Formula  Space group  System  Theory  Remark  Result
Au2Ag (0 0 1) surface  I4/mmm, No. 139  12.3 Å thick layer  optB86b-vdW  doubtful: the k-mesh, or the interpolation on it, may be too coarse  D(E) averaged from about 0.2 eV below to about 0.2 eV above E_F 0.303 states/eV per atom
L12 TiPt3 (3 1 1) surface  -  5.9 Å thick layer  HSE06  -  D(E) averaged from about 0.2 eV below to about 0.2 eV above E_F 0.524 states/eV per atom
Y3Al (1 1 1) surface  Pm-3m, No. 221  5.4 Å thick layer  SCAN+rVV10  doubtful  D(E) averaged from about 0.2 eV below to about 0.2 eV above E_F 1.495 states/eV per atom
YbIn3  -  film with its surfaces parallel to the (111) planes, ≈8 Å thick, In → Sn substitution at the outermost In sites  LDA+SOC  doubtful  D(E) averaged from about 0.2 eV below to about 0.2 eV above E_F 2.822 states/eV per atom
Sc5Co4Pd (1 1 0) surface  P4/mmm, No. 123  4.3 Å thick layer  r2SCAN  -  D(E) averaged from about 0.2 eV below to about 0.2 eV above E_F 1.007 states/eV per atom
SrCuGa2Al (1 0 0) surface  I-4m2, No. 119  10.5 Å thick layer  r2SCAN  -  D(E) averaged from about 0.2 eV below to about 0.2 eV above E_F 0.460 states/eV per atom
K2BF6  Cm  (010) surface, 5.2 Å film  PBEsol  -  D(E) averaged from about 0.2 eV below to about 0.2 eV above E_F 0.616 states/eV per atom
PtNi2B  Cmcm, No. 63  -  LDA  -  D(E) averaged from about 0.2 eV below to about 0.2 eV above E_F 0.576 states/eV per atom
FeRhNi2  I4/mmm, No. 139  -  LDA  -  D(E) averaged from about 0.2 eV below to about 0.2 eV above E_F 1.187 states/eV per atom; average electron speed at the Fermi level 2.211 10⁵ m/s; spin polarisation near the Fermi level -30.88 %; max. atomic spin moment m_s 2.717 μ_B
TaRuRhGa (1 0 0) surface  I-4m2, No. 119  4.1 Å thick layer  TM  -  D(E) averaged from about 0.2 eV below to about 0.2 eV above E_F 0.904 states/eV per atom
Ca9In4  I4/m  (101) surface, 4.9 Å film  HSE06  -  D(E) averaged from about 0.2 eV below to about 0.2 eV above E_F 0.368 states/eV per atom
SrLaGa2 (0 1 0) surface  P2_1/m, No. 11  6.5 Å thick layer  r2SCAN  -  D(E) averaged from about 0.2 eV below to about 0.2 eV above E_F 0.784 states/eV per atom
Ca2Sn2AsP  -  film with its surfaces parallel to the (110) planes, ≈12 Å thick, Ca → Y substitution at the outermost Ca sites  HISS+SOC  doubtful  D(E) averaged from about 0.2 eV below to about 0.2 eV above E_F 0.135 states/eV per atom
VMo2  Cmcm  (110) surface, 12.0 Å film  r2SCAN  -  D(E) averaged from about 0.2 eV below to about 0.2 eV above E_F 0.820 states/eV per atom
Rh2NiAl4  R-3m, No. 166  -  PBEsol  -  D(E) averaged from about 0.2 eV below to about 0.2 eV above E_F 0.286 states/eV per atom; modulus of rigidity (Hill average) 79.35 GPa; Young's modulus E in the Hill approximation 205.0 GPa; C11 283.8 GPa; C12 115.0 GPa; C13 106.7 GPa
Pd2Au3CuSn6 (10-10) surface  P-3m1, No. 164  10.9 Å thick layer  r2SCAN+SOC  -  D(E) averaged from about 0.2 eV below to about 0.2 eV above E_F 0.470 states/eV per atom
RuIrCo3 (0 1 0) surface  Imm2, No. 44  3.5 Å thick layer  vdW-DF-cx  -  D(E) averaged from about 0.2 eV below to about 0.2 eV above E_F 1.789 states/eV per atom; spin polarisation near the Fermi level -32.56 %; max. atomic spin moment m_s 1.474 μ_B
β1-trinickel silicide  -  -  PBEsol  -  D(E) averaged from about 0.2 eV below to about 0.2 eV above E_F 0.553 states/eV per atom; average electron speed at the Fermi level 1.511 10⁵ m/s
Pd2AgCu3 (1 0 1) surface  P4/mmm, No. 123  11.4 Å thick layer  HSE06  -  D(E) averaged from about 0.2 eV below to about 0.2 eV above E_F 0.195 states/eV per atom
HfRh6Al5 (0 1 0) surface  Cmmm, No. 65  12.6 Å thick layer  r2SCAN  -  D(E) averaged from about 0.2 eV below to about 0.2 eV above E_F 0.415 states/eV per atom
NbW4Mo  Cmm2, No. 35  -  EV93  -  D(E) averaged from about 0.2 eV below to about 0.2 eV above E_F 0.429 states/eV per atom
Nb4W5  I4/mmm  (100) surface, 4.8 Å film  HSE06  -  D(E) averaged from about 0.2 eV below to about 0.2 eV above E_F 1.022 states/eV per atom
YNiZnSi2 (1 0 0) surface  I-4m2, No. 119  3.9 Å thick layer  LDA  -  D(E) averaged from about 0.2 eV below to about 0.2 eV above E_F 0.429 states/eV per atom
Fe3RhCo2  P4/mmm  (110) surface, 6.0 Å film  PBEsol  -  D(E) averaged from about 0.2 eV below to about 0.2 eV above E_F 0.691 states/eV per atom; spin polarisation near the Fermi level -51.04 %; max. atomic spin moment m_s 3.048 μ_B